DFT results

When rhombohedral SnCdPb$_2$Te$_4$ (space group R3m) (+2% [0001] uniaxial strain) is calculated with r2SCAN, the energy relative to the unstrained cell is 1.367 meV/atom and the uniaxial stress, positive in tension is 0.619 GPa.

We ran PBEsol on tetragonal In$_3$Ru (space group P4$_2$/mnm) ((110) plane strained biaxially by +1%) and found that its energy relative to the unstrained cell is 2.406 meV/atom and its mean in-plane stress, positive in tension is 1.722 GPa.

We ran r2SCAN on chalcopyrite ZnSnN2 (space group I-42d) (-1% uniaxial strain along [001]) and found that its energy relative to the unstrained cell is 0.619 meV/atom and its uniaxial stress, positive in tension is -1.109 GPa.

We ran GFN1-xTB (tight binding) on orthorhombic ordered Sn$_{0.25}$Si$_{0.75}$ (space group Imm2) (+1.6% [001] uniaxial strain) and found that its energy relative to the unstrained cell is 1.837 meV/atom and its uniaxial stress, positive in tension is 1.511 GPa.

When tetradymite (Bi$_2$Te$_2$S) (space group R$\bar{3}$m) (+1.2% shear deformation between [11$\bar{2}$0] and [0001]) is calculated with rev-vdW-DF2, the energy relative to the unstrained cell is 0.291 meV/atom and the shear stress is 0.239 GPa.

We ran MS1 on wurtzite cadmium telluride ((11$\bar{2}$0) plane strained biaxially by +0.75%) and found that its energy relative to the unstrained cell is 0.588 meV/atom and its mean in-plane stress, positive in tension is 0.481 GPa.

When hexagonal SnAuLa (space group P6$_3$mc) ((0001) plane strained biaxially by -2%) is calculated with r2SCAN+D3(BJ), the energy relative to the unstrained cell is 9.733 meV/atom and the mean in-plane stress, positive in tension is -3.038 GPa.

When rhombohedral lanthanum gallate (space group R$\bar{3}$c) ((0001) plane strained biaxially by +2.4%) is calculated with PBEsol, the energy relative to the unstrained cell is 15.01 meV/atom and the mean in-plane stress, positive in tension is 8.339 GPa.